1. VMnCsCl6 in P312, neutral Cs interstitial, 27 atoms/cell: HSE06 D(E) averaged from about 0.4 eV below to about 0.4 eV above EF 0.149 states/eV per atom, spin polarisation near the Fermi level 100 %, net spin magnetic moment per cell 22 μB, largest local spin magnetic moment μ_spin 4.634 μB
2. K2NaCuF6 in Fm-3m, Hg substituting for Cu, 1 in 4: PBEsol substitution energy 2.0 eV